First-principles data

Formula; Symmetry; Method; Result; lab value
Pb2AgNaF6; R3; DFT-r2SCAN; net magnetization 0.00 Bohr magnetons per atom; -
RbCoF3; Pm-3m; r²SCAN+U; "largest atom-resolved magnetic moment 2.64 Bohr magnetons; magnetization 0.00 T; ferromagnetic stabilization energy relative to the lowest competing magnetic order -44 meV per magnetic atom"; RbCoF3 (phase not stated): ordered moment 3 μB (for Co, 4.2 K)
NiNa2IO6; C2/c; r²SCAN+U; volume per atom 11.8 Å³/atom; -
Ca3Li4Si2N6; C2/m; DFT-r2SCAN; "D_calc 2.86 g/cm³; ΔE vs. competing phases 8 meV per atom; crystal binding energy relative to isolated atoms 4.53 eV/atom"; -
Rb3OI; Pm-3m; r²SCAN+rVV10; volume per atom 33.6 Å³/atom; -
AuRb3Se2; Ibam; DFT-PBE; net magnetization 0.00 Bohr magnetons per atom; -
Cs2La3YCl14; Cmcm; r²SCAN+rVV10; formation energy per atom -2.72 eV/atom; -
Rh2Sb3; P63/mmc; DFT-PBE; formation energy per atom -0.32 eV/atom; -